[PBEsol+DMFT at 600 K with a fixed double counting] LuMn2SiC (Cmcm), double counting: fixed, kelvin: 600: magnetic-ion PDOS normalized to the total DOS at the poorer DMFT gap edge (0 when the gap is absent or determined by a wide band) = 0.0 %, average long-lived magnetic moment of the Mn atoms from DMFT = 1.0 μ_B
[PBEsol+DMFT at 600 K] RaRhO3 (P6_3/mmc), double counting: following, kelvin: 600: magnetic-ion PDOS normalized to the total DOS at the poorer DMFT gap edge (0 when the gap is absent or determined by a wide band) = 0.0 %